Computed values

| Crystal | Space group | Method | Result |
|---|---|---|---|
| GeC3 | #115 | GFN1-xTB (tight binding) | shear modulus (Hill average) 201.1 GPa; Young's modulus (Hill average) 490.5 GPa; Poisson's ratio (Hill average) 0.219; longitudinal speed of sound in a polycrystal 10.34 km/s; transverse speed of sound in a polycrystal 6.200 km/s; elastic Debye temperature 995.9 K |
| rock-salt LaS | Fm-3m | PBE | density of states within about 0.4 eV of the Fermi level 0.557 states/eV per atom; Drude plasma energy (mean over directions) 5.676 eV; resistivity times mean free path, ρλ (mean over directions) 11.21 10⁻¹⁶ Ω m² |